Relaxed structures from a DFT study of interstitial Ni at the threading edge (a-type) dislocation in SiC (P63mc)

They can include metastable forms and reference structures, such as a clean host or a free molecule. Learned potentials proposed many of the starting structures, and made any amorphous part.

The defect in the perfect supercell (C240NiSi240, charge +2, net moment 2 μB), relaxed in r2SCAN:
481
Lattice="15.3883 -15.992 0 15.3883 15.992 0 0 0 10.0766" pbc="T T T"
Si 15.407 -15.957 0.004
Si 13.853 -13.305 0.001
Si 16.934 -13.314 0
Si 12.31 -10.651 -0.001
Si 15.389 -10.652 0
Si 18.466 -10.658 0
Si 7.697 -7.994 -0.001
Si 10.772 -7.991 -0.001
Si 13.848 -7.991 -0.001
Si 16.924 -7.994 0
Si 19.997 -7.999 0
Si 24.572 -5.362 0.019
Si 6.164 -5.332 0
Si 9.236 -5.33 -0.001
Si 12.31 -5.329 -0.001
Si 15.385 -5.33 0
Si 18.457 -5.332 0
Si 21.524 -5.337 0.001
Si 4.632 -2.665 0
Si 7.7 -2.666 0
Si 10.773 -2.666 -0.001
Si 13.848 -2.666 0
Si 16.92 -2.666 0
Si 19.989 -2.665 0.001
Si 23.042 -2.666 0.004
Si 3.089 0.006 0.001
Si 6.161 0 0
Si 9.235 -0.002 0
Si 12.31 -0.003 0
Si 15.386 -0.002 0
Si 18.46 0 0
Si 21.532 0.006 0.001
Si 24.602 0.035 0.004
Si 27.698 0.06 0.019
Si 4.619 2.667 0
Si 7.694 2.661 0
Si 10.771 2.659 0
Si 13.85 2.659 0
Si 16.927 2.661 0
Si 20.002 2.667 0
Si 23.075 2.678 0
Si 26.156 2.688 0.001
Si 6.151 5.326 0
Si 9.227 5.318 0.001
Si 12.311 5.317 0.001
Si 15.394 5.318 0.001
Si 18.47 5.326 0
Si 21.543 5.334 0
Si 24.62 5.34 0
Si 7.678 7.982 0.001
Si 10.752 7.963 0.004
Si 13.869 7.963 0.004
Si 16.943 7.982 0.001
Si 20.012 7.993 0
Si 15.438 10.63 0.019
Si 18.486 10.655 0.001
Si 16.968 13.325 0.004
Si 26.018 -2.599 0.095
Si 12.311 10.513 0.089
Si 13.992 13.392 0.094
C 13.852 -13.32 1.887
C 16.93 -13.322 1.888
C 12.31 -10.658 1.887
C 15.389 -10.658 1.887
C 18.466 -10.66 1.888
C 7.695 -7.995 1.887
C 10.772 -7.995 1.887
C 13.849 -7.995 1.887
C 16.926 -7.995 1.888
C 20.003 -7.997 1.888
C 6.158 -5.331 1.887
C 9.234 -5.33 1.887
C 12.31 -5.33 1.888
C 15.387 -5.33 1.888
C 18.463 -5.331 1.888
C 21.538 -5.332 1.887
C 24.614 -5.335 1.895
C 4.622 -2.665 1.888
C 7.697 -2.666 1.888
C 10.772 -2.666 1.888
C 13.848 -2.666 1.888
C 16.924 -2.666 1.888
C 19.999 -2.665 1.888
C 23.074 -2.665 1.889
C 26.144 -2.657 1.923
C 0.005 0.007 1.888
C 3.081 0.001 1.888
C 6.157 -0.001 1.888
C 9.234 -0.001 1.888
C 12.31 -0.001 1.888
C 15.387 -0.001 1.888
C 18.464 -0.001 1.888
C 21.54 0.001 1.888
C 24.616 0.007 1.888
C 27.699 0.009 1.895
C 4.618 2.665 1.888
C 7.694 2.663 1.888
C 10.772 2.663 1.888
C 13.849 2.663 1.888
C 16.927 2.663 1.888
C 20.003 2.665 1.888
C 23.079 2.67 1.888
C 26.158 2.671 1.886
C 6.154 5.328 1.888
C 9.231 5.325 1.888
C 12.31 5.326 1.888
C 15.39 5.325 1.888
C 18.467 5.328 1.888
C 21.543 5.332 1.888
C 24.62 5.334 1.887
C 7.691 7.991 1.887
C 10.769 7.988 1.889
C 13.853 7.988 1.889
C 16.931 7.991 1.887
C 20.006 7.995 1.887
C 12.311 10.644 1.92
C 15.395 10.657 1.895
C 18.472 10.661 1.887
C 13.866 13.335 1.923
C 16.936 13.327 1.888
Si 15.394 -14.201 2.522
Si 13.851 -11.538 2.52
Si 16.928 -11.544 2.52
Si 9.234 -8.88 2.519
Si 12.31 -8.878 2.52
Si 15.387 -8.88 2.52
Si 18.462 -8.884 2.52
Si 21.536 -8.891 2.52
Si 7.699 -6.218 2.519
Si 10.773 -6.217 2.519
Si 13.848 -6.217 2.52
Si 16.922 -6.218 2.52
Si 19.994 -6.222 2.52
Si 23.063 -6.231 2.522
Si 6.163 -3.554 2.52
Si 9.236 -3.554 2.519
Si 12.31 -3.553 2.52
Si 15.385 -3.554 2.52
Si 18.458 -3.554 2.52
Si 21.528 -3.555 2.522
Si 24.591 -3.561 2.537
Si 1.549 -0.883 2.522
Si 4.623 -0.887 2.52
Si 7.697 -0.889 2.52
Si 10.773 -0.89 2.52
Si 13.848 -0.89 2.52
Si 16.923 -0.889 2.52
Si 19.998 -0.888 2.52
Si 23.072 -0.883 2.522
Si 26.151 -0.86 2.535
Si 29.247 -0.86 2.534
Si 3.082 1.781 2.52
Si 6.157 1.776 2.52
Si 9.233 1.773 2.52
Si 12.31 1.773 2.52
Si 15.388 1.773 2.52
Si 18.464 1.776 2.52
Si 21.539 1.78 2.52
Si 24.615 1.791 2.522
Si 27.699 1.8 2.522
Si 4.615 4.441 2.52
Si 7.691 4.436 2.52
Si 10.77 4.435 2.52
Si 13.851 4.435 2.52
Si 16.93 4.436 2.52
Si 20.006 4.441 2.52
Si 23.081 4.448 2.52
Si 26.159 4.454 2.52
Si 9.224 7.095 2.522
Si 12.31 7.095 2.522
Si 15.397 7.095 2.522
Si 18.474 7.101 2.52
Si 21.547 7.108 2.52
Si 10.752 9.75 2.535
Si 13.869 9.75 2.535
Si 16.947 9.761 2.522
Si 20.015 9.77 2.52
Si 12.311 12.438 2.521
Si 15.418 12.431 2.536
Si 18.481 12.436 2.522
C 15.389 -14.21 4.414
C 13.85 -11.544 4.413
C 16.927 -11.547 4.413
C 9.233 -8.882 4.413
C 12.31 -8.882 4.413
C 15.388 -8.882 4.413
C 18.464 -8.884 4.413
C 21.539 -8.888 4.413
C 7.696 -6.219 4.413
C 10.772 -6.218 4.413
C 13.849 -6.218 4.413
C 16.925 -6.219 4.413
C 20 -6.221 4.413
C 23.071 -6.226 4.41
C 6.158 -3.554 4.413
C 9.234 -3.554 4.413
C 12.31 -3.554 4.413
C 15.387 -3.554 4.413
C 18.463 -3.554 4.414
C 21.538 -3.555 4.415
C 24.611 -3.558 4.417
C 1.54 -0.888 4.415
C 4.618 -0.889 4.414
C 7.695 -0.889 4.413
C 10.772 -0.889 4.413
C 13.849 -0.889 4.414
C 16.926 -0.889 4.414
C 20.003 -0.889 4.414
C 23.081 -0.888 4.415
C 26.158 -0.878 4.416
C 29.239 -0.878 4.416
C 3.078 1.778 4.414
C 6.155 1.776 4.413
C 9.233 1.775 4.414
C 12.31 1.775 4.414
C 15.388 1.775 4.414
C 18.466 1.776 4.414
C 21.543 1.777 4.414
C 24.62 1.782 4.414
C 27.699 1.791 4.409
C 4.615 4.441 4.413
C 7.692 4.44 4.414
C 10.771 4.44 4.414
C 13.85 4.44 4.414
C 16.929 4.44 4.414
C 20.006 4.441 4.413
C 23.082 4.445 4.413
C 26.159 4.448 4.413
C 9.23 7.103 4.415
C 12.311 7.105 4.415
C 15.392 7.103 4.414
C 18.47 7.104 4.413
C 21.545 7.108 4.413
C 10.764 9.766 4.417
C 13.857 9.766 4.417
C 16.939 9.766 4.409
C 20.01 9.772 4.413
C 12.311 12.438 4.408
C 15.398 12.434 4.417
C 18.471 12.437 4.414
Si 13.853 -13.315 5.036
Si 16.932 -13.321 5.037
Si 12.31 -10.654 5.037
Si 15.39 -10.655 5.037
Si 18.466 -10.66 5.038
Si 7.695 -7.994 5.037
Si 10.772 -7.993 5.037
Si 13.849 -7.993 5.038
Si 16.925 -7.994 5.038
Si 20 -7.998 5.038
Si 6.161 -5.33 5.037
Si 9.235 -5.33 5.038
Si 12.31 -5.329 5.038
Si 15.386 -5.33 5.038
Si 18.46 -5.331 5.038
Si 21.532 -5.333 5.037
Si 24.602 -5.342 5.024
Si 4.625 -2.664 5.037
Si 7.699 -2.665 5.038
Si 10.773 -2.666 5.038
Si 13.848 -2.666 5.038
Si 16.922 -2.665 5.038
Si 19.996 -2.665 5.038
Si 23.069 -2.664 5.039
Si 26.15 -2.66 5.019
Si 0.008 0.01 5.038
Si 3.084 0.003 5.037
Si 6.16 0 5.038
Si 9.235 -0.002 5.038
Si 12.31 -0.003 5.038
Si 15.386 -0.002 5.038
Si 18.462 0 5.038
Si 21.536 0.003 5.038
Si 24.613 0.01 5.038
Si 27.699 0.022 5.022
Si 4.619 2.665 5.037
Si 7.695 2.662 5.038
Si 10.772 2.66 5.038
Si 13.849 2.66 5.038
Si 16.926 2.662 5.038
Si 20.002 2.665 5.038
Si 23.077 2.671 5.037
Si 26.157 2.677 5.036
Si 6.154 5.326 5.038
Si 9.231 5.322 5.037
Si 12.31 5.322 5.038
Si 15.39 5.322 5.037
Si 18.468 5.326 5.037
Si 21.543 5.332 5.037
Si 24.619 5.337 5.037
Si 7.687 7.987 5.037
Si 10.768 7.983 5.038
Si 13.853 7.983 5.038
Si 16.934 7.987 5.036
Si 20.009 7.994 5.037
Si 15.407 10.65 5.024
Si 12.31 10.65 5.02
Si 18.477 10.659 5.037
Si 13.859 13.332 5.019
Si 16.94 13.329 5.038
C 13.851 -13.318 6.925
C 16.929 -13.323 6.925
C 12.31 -10.657 6.925
C 15.389 -10.657 6.926
C 18.466 -10.66 6.926
C 7.695 -7.995 6.926
C 10.772 -7.994 6.926
C 13.849 -7.994 6.926
C 16.926 -7.995 6.926
C 20.002 -7.997 6.926
C 6.159 -5.331 6.926
C 9.234 -5.33 6.926
C 12.31 -5.33 6.926
C 15.387 -5.33 6.926
C 18.462 -5.331 6.926
C 21.536 -5.333 6.926
C 24.594 -5.347 6.906
C 4.621 -2.666 6.926
C 7.696 -2.666 6.926
C 10.772 -2.666 6.926
C 13.848 -2.666 6.926
C 16.924 -2.666 6.926
C 20 -2.666 6.926
C 23.075 -2.665 6.928
C 26.147 -2.658 6.908
C 0.003 0.006 6.928
C 3.08 0.001 6.926
C 6.157 -0.001 6.926
C 9.234 -0.001 6.926
C 12.31 -0.002 6.926
C 15.387 -0.001 6.926
C 18.464 -0.001 6.926
C 21.541 0.001 6.927
C 24.617 0.006 6.928
C 27.699 0.033 6.903
C 4.617 2.665 6.926
C 7.694 2.663 6.926
C 10.772 2.663 6.926
C 13.849 2.663 6.926
C 16.927 2.663 6.926
C 20.004 2.665 6.926
C 23.08 2.669 6.926
C 26.158 2.674 6.925
C 6.153 5.328 6.926
C 9.231 5.326 6.926
C 12.311 5.327 6.927
C 15.39 5.326 6.926
C 18.468 5.328 6.926
C 21.543 5.332 6.926
C 24.62 5.335 6.925
C 7.688 7.99 6.926
C 10.768 7.99 6.928
C 13.853 7.99 6.928
C 16.933 7.99 6.925
C 20.007 7.995 6.926
C 12.311 10.647 6.91
C 15.416 10.645 6.905
C 18.474 10.659 6.925
C 13.862 13.335 6.908
C 16.934 13.327 6.928
Si 26.12 -4.465 7.492
Si 24.606 -1.769 7.543
Si 27.699 -1.73 7.487
Si 12.31 8.868 7.543
Si 13.89 11.528 7.492
Si 15.403 14.224 7.543
Si 12.31 -12.429 7.556
Si 15.393 -12.43 7.556
Si 18.47 -12.435 7.557
Si 10.771 -9.768 7.557
Si 13.85 -9.768 7.557
Si 16.928 -9.77 7.557
Si 20.004 -9.774 7.557
Si 9.234 -7.106 7.557
Si 12.31 -7.105 7.557
Si 15.387 -7.106 7.557
Si 18.462 -7.107 7.557
Si 21.537 -7.112 7.556
Si 4.626 -4.442 7.556
Si 7.699 -4.442 7.557
Si 10.773 -4.442 7.557
Si 13.848 -4.442 7.558
Si 16.922 -4.442 7.557
Si 19.995 -4.442 7.556
Si 23.065 -4.444 7.552
Si 3.091 -1.773 7.556
Si 6.162 -1.776 7.557
Si 9.236 -1.778 7.557
Si 12.31 -1.778 7.558
Si 15.385 -1.778 7.558
Si 18.459 -1.776 7.557
Si 21.53 -1.774 7.556
Si 1.549 0.897 7.556
Si 4.623 0.89 7.557
Si 7.697 0.886 7.557
Si 10.773 0.885 7.557
Si 13.848 0.885 7.558
Si 16.924 0.886 7.558
Si 19.998 0.89 7.557
Si 23.072 0.897 7.556
Si 26.152 0.905 7.551
Si 29.245 0.905 7.551
Si 9.233 3.547 7.557
Si 12.311 3.546 7.557
Si 15.388 3.547 7.557
Si 6.157 3.551 7.557
Si 18.464 3.551 7.557
Si 21.539 3.557 7.557
Si 24.616 3.562 7.556
Si 7.691 6.21 7.556
Si 10.77 6.206 7.556
Si 13.852 6.206 7.556
Si 16.93 6.21 7.556
Si 20.005 6.218 7.557
Si 23.081 6.222 7.557
Si 9.223 8.869 7.552
Si 15.398 8.869 7.552
Si 18.473 8.88 7.556
Si 21.547 8.885 7.557
Si 16.945 11.548 7.552
Ni 12.31 12.451 9.17
C 26.083 -4.483 9.43
C 24.577 -1.75 9.446
C 27.698 -1.684 9.423
C 26.153 0.899 9.449
C 29.244 0.899 9.449
C 12.311 8.837 9.445
C 15.394 8.872 9.45
C 13.927 11.51 9.429
C 16.938 11.55 9.45
C 15.433 14.241 9.445
C 12.31 -12.433 9.451
C 15.392 -12.433 9.45
C 18.47 -12.434 9.451
C 10.771 -9.771 9.451
C 13.85 -9.77 9.451
C 16.928 -9.771 9.451
C 20.005 -9.773 9.451
C 9.233 -7.107 9.451
C 12.31 -7.107 9.451
C 15.388 -7.107 9.452
C 18.464 -7.107 9.452
C 21.54 -7.11 9.451
C 4.622 -4.441 9.451
C 7.697 -4.442 9.451
C 10.772 -4.442 9.451
C 13.849 -4.442 9.452
C 16.924 -4.442 9.452
C 19.999 -4.441 9.451
C 23.072 -4.442 9.451
C 3.093 -1.773 9.451
C 6.161 -1.776 9.451
C 9.235 -1.777 9.451
C 12.31 -1.778 9.452
C 15.386 -1.777 9.452
C 18.46 -1.776 9.452
C 21.528 -1.773 9.451
C 1.55 0.899 9.451
C 4.621 0.89 9.451
C 7.696 0.887 9.451
C 10.772 0.886 9.452
C 13.849 0.886 9.452
C 16.925 0.887 9.452
C 20 0.89 9.452
C 23.071 0.899 9.451
C 9.232 3.548 9.451
C 12.311 3.548 9.452
C 15.389 3.548 9.451
C 6.157 3.552 9.451
C 18.465 3.552 9.451
C 21.539 3.557 9.451
C 24.617 3.559 9.45
C 7.693 6.213 9.451
C 10.768 6.205 9.451
C 13.853 6.205 9.451
C 16.928 6.213 9.451
C 20.004 6.219 9.451
C 23.081 6.221 9.451
C 9.227 8.873 9.45
C 18.47 8.882 9.451
C 21.545 8.885 9.451

The defect in the perfect supercell (C240NiSi240, charge +2, net moment 2 μB), relaxed in r2SCAN:
481
Lattice="15.3883 -15.992 0 15.3883 15.992 0 0 0 10.0766" pbc="T T T"
Si 13.838 -13.304 0.004
Si 16.927 -13.287 0.004
Si 4.648 -2.68 0.004
Si 3.136 0.037 0.049
Si 6.178 0.004 0.004
Si 27.677 0.004 0.004
Si 30.719 0.037 0.049
Si 4.629 2.688 0.004
Si 7.702 2.673 0
Si 26.153 2.673 0
Si 16.928 7.99 0
Si 15.378 10.645 0.004
Si 18.477 10.645 0.004
Si 13.819 13.312 0.004
Si 16.928 13.263 0.049
C 15.385 -15.986 1.907
C 13.848 -13.32 1.89
C 16.928 -13.322 1.886
C 12.31 -10.656 1.886
C 15.386 -10.653 1.882
C 18.469 -10.653 1.882
C 7.696 -7.995 1.885
C 10.773 -7.992 1.885
C 13.849 -7.989 1.884
C 16.928 -7.989 1.883
C 20.006 -7.989 1.884
C 23.082 -7.992 1.885
C 6.159 -5.332 1.883
C 9.236 -5.328 1.884
C 12.312 -5.325 1.884
C 15.389 -5.325 1.884
C 18.466 -5.324 1.884
C 21.543 -5.326 1.884
C 24.619 -5.328 1.884
C 4.618 -2.663 1.886
C 7.7 -2.662 1.882
C 10.775 -2.661 1.884
C 13.851 -2.66 1.885
C 16.928 -2.66 1.885
C 20.004 -2.66 1.885
C 23.08 -2.661 1.884
C 26.155 -2.662 1.882
C 3.082 0.006 1.907
C 6.16 0.003 1.89
C 9.236 0.004 1.886
C 12.312 0.004 1.885
C 15.389 0.005 1.885
C 18.466 0.005 1.885
C 21.543 0.004 1.885
C 24.619 0.004 1.886
C 27.696 0.003 1.89
C 4.618 2.672 1.89
C 7.696 2.669 1.887
C 10.773 2.669 1.886
C 13.85 2.669 1.886
C 16.928 2.669 1.886
C 20.005 2.669 1.886
C 23.082 2.669 1.886
C 26.16 2.669 1.887
C 6.156 5.336 1.886
C 9.233 5.334 1.886
C 12.311 5.333 1.886
C 15.389 5.334 1.886
C 18.467 5.334 1.886
C 21.545 5.333 1.886
C 24.622 5.334 1.886
C 10.77 7.997 1.885
C 13.849 7.997 1.886
C 16.928 7.998 1.888
C 20.007 7.997 1.886
C 12.308 10.66 1.883
C 15.386 10.661 1.89
C 18.469 10.661 1.89
C 13.849 13.329 1.886
C 16.928 13.325 1.907
Si 15.382 -14.197 2.523
Si 13.846 -11.536 2.518
Si 16.928 -11.525 2.507
Si 9.236 -8.882 2.517
Si 12.311 -8.876 2.516
Si 15.388 -8.87 2.514
Si 18.467 -8.87 2.514
Si 21.544 -8.876 2.516
Si 7.703 -6.221 2.515
Si 10.777 -6.215 2.516
Si 13.852 -6.21 2.516
Si 16.928 -6.209 2.515
Si 20.003 -6.21 2.516
Si 23.078 -6.215 2.516
Si 6.175 -3.561 2.508
Si 9.244 -3.553 2.515
Si 24.611 -3.553 2.515
Si 12.316 -3.549 2.516
Si 15.39 -3.547 2.516
Si 18.465 -3.547 2.516
Si 21.539 -3.549 2.516
Si 1.539 -0.885 2.52
Si 4.633 -0.887 2.523
Si 7.706 -0.886 2.518
Si 10.779 -0.885 2.517
Si 13.853 -0.884 2.517
Si 16.928 -0.883 2.517
Si 20.002 -0.884 2.517
Si 23.076 -0.885 2.517
Si 26.149 -0.886 2.518
Si 29.222 -0.887 2.523
Si 3.085 1.795 2.523
Si 6.164 1.785 2.52
Si 9.239 1.781 2.518
Si 12.314 1.78 2.517
Si 15.39 1.78 2.517
Si 18.466 1.78 2.517
Si 21.541 1.78 2.517
Si 24.616 1.781 2.518
Si 27.691 1.785 2.52
Si 7.697 4.449 2.518
Si 10.773 4.445 2.517
Si 13.85 4.443 2.517
Si 16.928 4.443 2.518
Si 20.005 4.443 2.518
Si 23.082 4.445 2.517
Si 26.158 4.449 2.518
Si 4.621 4.456 2.518
Si 9.231 7.11 2.517
Si 12.308 7.107 2.517
Si 15.387 7.105 2.518
Si 18.468 7.105 2.518
Si 21.547 7.107 2.517
Si 10.764 9.77 2.515
Si 13.843 9.767 2.518
Si 16.928 9.766 2.52
Si 20.012 9.767 2.518
Si 12.292 12.431 2.508
Si 15.379 12.428 2.523
Si 18.476 12.428 2.523
C 15.39 -14.208 4.419
C 13.851 -11.544 4.412
C 16.927 -11.528 4.397
C 9.236 -8.882 4.411
C 12.313 -8.88 4.411
C 15.388 -8.874 4.408
C 18.467 -8.874 4.408
C 21.543 -8.88 4.41
C 7.7 -6.22 4.409
C 10.776 -6.216 4.41
C 13.851 -6.212 4.41
C 16.928 -6.212 4.409
C 20.004 -6.212 4.41
C 23.08 -6.216 4.41
C 6.172 -3.559 4.397
C 9.24 -3.552 4.409
C 24.615 -3.552 4.409
C 12.314 -3.549 4.41
C 15.39 -3.548 4.41
C 18.465 -3.548 4.41
C 21.541 -3.549 4.41
C 1.539 -0.885 4.413
C 4.62 -0.888 4.419
C 7.697 -0.886 4.413
C 10.774 -0.885 4.411
C 13.851 -0.884 4.411
C 16.928 -0.883 4.411
C 20.004 -0.884 4.411
C 23.081 -0.885 4.411
C 26.158 -0.886 4.413
C 29.236 -0.888 4.419
C 3.077 1.784 4.419
C 6.155 1.78 4.414
C 9.234 1.78 4.412
C 12.311 1.781 4.411
C 15.389 1.781 4.411
C 18.466 1.781 4.411
C 21.544 1.781 4.411
C 24.622 1.78 4.412
C 27.7 1.78 4.414
C 4.616 4.448 4.412
C 7.694 4.446 4.412
C 10.771 4.446 4.412
C 13.85 4.446 4.412
C 16.928 4.446 4.412
C 20.006 4.446 4.412
C 23.084 4.446 4.412
C 26.162 4.446 4.412
C 9.231 7.11 4.41
C 12.309 7.11 4.412
C 15.388 7.111 4.412
C 18.467 7.111 4.412
C 21.546 7.11 4.412
C 10.766 9.772 4.409
C 13.847 9.775 4.413
C 16.928 9.776 4.415
C 20.008 9.775 4.413
C 12.295 12.433 4.397
C 15.385 12.441 4.42
C 18.47 12.441 4.419
Si 13.841 -13.315 5.036
Si 16.928 -13.29 4.999
Si 12.307 -10.652 5.035
Si 15.384 -10.642 5.029
Si 18.471 -10.642 5.029
Si 7.698 -7.998 5.034
Si 10.773 -7.992 5.035
Si 13.848 -7.985 5.034
Si 16.928 -7.983 5.033
Si 20.007 -7.985 5.034
Si 23.082 -7.991 5.034
Si 6.166 -5.339 5.03
Si 9.24 -5.33 5.033
Si 12.314 -5.324 5.034
Si 15.389 -5.322 5.034
Si 18.466 -5.322 5.034
Si 21.541 -5.324 5.034
Si 24.615 -5.33 5.033
Si 4.646 -2.679 5
Si 7.711 -2.664 5.03
Si 10.781 -2.661 5.034
Si 13.853 -2.659 5.035
Si 16.928 -2.659 5.035
Si 20.002 -2.659 5.035
Si 23.075 -2.661 5.034
Si 26.144 -2.664 5.03
Si 0 0.003 5.019
Si 3.078 0.003 5.019
Si 6.168 0.007 5.036
Si 9.242 0.005 5.035
Si 12.315 0.005 5.035
Si 15.39 0.005 5.035
Si 18.465 0.005 5.035
Si 21.54 0.005 5.035
Si 24.613 0.005 5.035
Si 27.687 0.007 5.036
Si 4.626 2.677 5.036
Si 7.701 2.672 5.036
Si 10.776 2.669 5.035
Si 13.852 2.668 5.036
Si 16.928 2.668 5.036
Si 20.003 2.668 5.036
Si 23.079 2.669 5.035
Si 26.154 2.672 5.036
Si 6.16 5.34 5.035
Si 9.235 5.334 5.035
Si 12.312 5.331 5.035
Si 15.389 5.33 5.036
Si 18.466 5.33 5.036
Si 21.544 5.331 5.035
Si 24.62 5.334 5.035
Si 10.768 7.994 5.034
Si 13.848 7.992 5.035
Si 16.928 7.991 5.036
Si 20.007 7.992 5.035
Si 12.301 10.653 5.03
Si 15.386 10.652 5.036
Si 18.469 10.652 5.036
Si 13.821 13.313 5
Si 16.928 13.33 5.019
C 13.851 -13.32 6.927
C 16.927 -13.228 6.887
C 12.311 -10.655 6.923
C 15.384 -10.637 6.92
C 18.471 -10.637 6.92
C 7.7 -7.998 6.923
C 10.774 -7.993 6.923
C 13.849 -7.985 6.922
C 16.928 -7.985 6.921
C 20.006 -7.985 6.922
C 23.081 -7.992 6.923
C 6.171 -5.342 6.92
C 9.24 -5.33 6.922
C 12.313 -5.325 6.922
C 15.389 -5.323 6.922
C 18.466 -5.323 6.922
C 21.542 -5.325 6.922
C 24.615 -5.33 6.922
C 4.7 -2.71 6.887
C 7.715 -2.667 6.92
C 10.78 -2.662 6.922
C 13.853 -2.66 6.923
C 16.928 -2.66 6.923
C 20.003 -2.66 6.923
C 23.075 -2.662 6.922
C 26.14 -2.667 6.92
C 0.002 0.003 6.939
C 3.077 0.003 6.939
C 6.157 0.001 6.928
C 9.236 0.004 6.924
C 12.313 0.004 6.924
C 15.389 0.005 6.923
C 18.466 0.005 6.924
C 21.542 0.004 6.924
C 24.619 0.003 6.924
C 27.698 0.001 6.928
C 4.616 2.671 6.927
C 7.695 2.669 6.925
C 10.773 2.669 6.924
C 13.85 2.669 6.924
C 16.928 2.669 6.924
C 20.005 2.669 6.924
C 23.082 2.669 6.924
C 26.16 2.669 6.925
C 6.156 5.336 6.923
C 9.232 5.333 6.924
C 12.31 5.333 6.924
C 15.389 5.333 6.924
C 18.466 5.334 6.924
C 21.545 5.333 6.924
C 24.623 5.333 6.924
C 10.767 7.994 6.923
C 13.848 7.997 6.924
C 16.928 7.998 6.925
C 20.007 7.997 6.924
C 12.296 10.65 6.92
C 15.386 10.664 6.928
C 18.469 10.664 6.928
C 13.767 13.282 6.887
C 16.928 13.331 6.939
Si 3.235 -1.865 7.482
Si 1.539 1.074 7.482
Si 15.231 14.127 7.482
Si 12.301 -12.426 7.557
Si 15.364 -12.391 7.554
Si 18.49 -12.392 7.554
Si 10.769 -9.767 7.555
Si 13.842 -9.753 7.553
Si 16.927 -9.752 7.554
Si 20.013 -9.753 7.553
Si 9.237 -7.107 7.554
Si 12.311 -7.098 7.554
Si 15.388 -7.095 7.554
Si 18.467 -7.095 7.554
Si 21.544 -7.098 7.554
Si 4.642 -4.481 7.555
Si 7.709 -4.446 7.554
Si 10.779 -4.438 7.554
Si 13.852 -4.435 7.554
Si 16.928 -4.434 7.554
Si 20.003 -4.435 7.554
Si 23.076 -4.438 7.554
Si 26.146 -4.446 7.554
Si 6.205 -1.774 7.555
Si 9.252 -1.773 7.554
Si 12.318 -1.772 7.555
Si 15.391 -1.771 7.555
Si 18.464 -1.771 7.555
Si 21.537 -1.772 7.555
Si 24.603 -1.773 7.554
Si 27.65 -1.774 7.554
Si 4.64 0.905 7.571
Si 7.708 0.897 7.557
Si 10.779 0.894 7.556
Si 13.853 0.892 7.555
Si 16.928 0.892 7.555
Si 20.002 0.892 7.555
Si 23.076 0.894 7.556
Si 26.147 0.897 7.557
Si 29.215 0.905 7.571
Si 6.166 3.566 7.557
Si 9.239 3.559 7.556
Si 12.314 3.556 7.556
Si 15.39 3.555 7.556
Si 18.466 3.555 7.556
Si 21.541 3.556 7.556
Si 24.616 3.559 7.556
Si 7.698 6.225 7.555
Si 10.772 6.218 7.555
Si 13.85 6.216 7.556
Si 16.928 6.215 7.556
Si 20.006 6.216 7.556
Si 23.084 6.218 7.555
Si 9.23 8.885 7.554
Si 12.302 8.873 7.554
Si 15.387 8.874 7.558
Si 18.468 8.874 7.558
Si 21.553 8.873 7.554
Si 13.825 11.511 7.555
Si 16.928 11.526 7.572
Ni 1.539 -0.885 8.362
C 15.387 -12.431 9.447
C 18.468 -12.431 9.447
C 10.771 -9.768 9.449
C 13.848 -9.766 9.447
C 16.927 -9.765 9.447
C 20.007 -9.766 9.447
C 9.234 -7.105 9.448
C 12.311 -7.102 9.448
C 15.388 -7.101 9.448
C 18.467 -7.101 9.448
C 21.544 -7.102 9.448
C 4.619 -4.442 9.447
C 7.698 -4.44 9.448
C 10.774 -4.438 9.448
C 13.851 -4.437 9.448
C 16.927 -4.436 9.448
C 20.005 -4.437 9.448
C 23.081 -4.438 9.448
C 26.157 -4.44 9.448
C 6.159 -1.773 9.447
C 9.237 -1.772 9.448
C 12.313 -1.772 9.449
C 15.389 -1.772 9.449
C 18.466 -1.772 9.449
C 21.542 -1.772 9.449
C 24.618 -1.772 9.448
C 27.696 -1.773 9.447
C 10.775 0.893 9.45
C 13.851 0.893 9.45
C 16.928 0.893 9.45
C 20.004 0.893 9.45
C 23.08 0.893 9.45
C 12.312 3.557 9.45
C 15.389 3.557 9.45
C 18.466 3.557 9.45
C 21.544 3.557 9.45
C 7.696 6.224 9.449
C 10.772 6.221 9.449
C 13.849 6.22 9.45
C 20.006 6.22 9.45
C 23.083 6.221 9.449
C 9.232 8.887 9.448
C 12.309 8.884 9.448
C 21.546 8.884 9.448
C 13.848 11.55 9.447
C 12.307 -12.43 9.451
C 3.083 -1.777 9.453
C 1.539 0.898 9.453
C 4.634 0.902 9.459
C 7.7 0.893 9.451
C 26.155 0.893 9.451
C 29.221 0.902 9.459
C 6.16 3.562 9.451
C 9.235 3.558 9.45
C 24.62 3.558 9.45
C 16.928 6.221 9.451
C 15.387 8.882 9.451
C 18.468 8.882 9.451
C 16.928 11.533 9.459
C 15.384 14.215 9.453
Si 12.307 -10.649 10.074
Si 15.386 -10.64 10.073
Si 18.469 -10.64 10.073
Si 7.699 -7.997 10.074
Si 10.774 -7.99 10.073
Si 13.85 -7.985 10.073
Si 16.928 -7.982 10.072
Si 20.005 -7.985 10.073
Si 23.081 -7.99 10.073
Si 6.169 -5.338 10.074
Si 9.242 -5.33 10.073
Si 12.315 -5.324 10.073
Si 15.39 -5.322 10.073
Si 18.465 -5.322 10.073
Si 21.54 -5.325 10.073
Si 24.613 -5.33 10.073
Si 7.711 -2.667 10.074
Si 10.78 -2.662 10.073
Si 13.853 -2.66 10.073
Si 16.928 -2.659 10.073
Si 20.002 -2.66 10.073
Si 23.075 -2.662 10.073
Si 26.144 -2.667 10.073
Si 9.244 0.004 10.075
Si 12.316 0.004 10.074
Si 15.39 0.004 10.074
Si 18.465 0.004 10.074
Si 21.539 0.004 10.074
Si 24.611 0.004 10.075
Si 10.776 2.669 10.074
Si 13.851 2.668 10.074
Si 16.928 2.667 10.074
Si 20.004 2.668 10.074
Si 23.079 2.669 10.074
Si 6.16 5.343 10.074
Si 9.234 5.335 10.074
Si 12.31 5.331 10.074
Si 15.388 5.33 10.075
Si 18.467 5.33 10.075
Si 21.545 5.331 10.074
Si 24.621 5.335 10.074
Si 10.767 7.995 10.073
Si 13.845 7.99 10.075
Si 20.01 7.99 10.075
Si 12.298 10.654 10.074
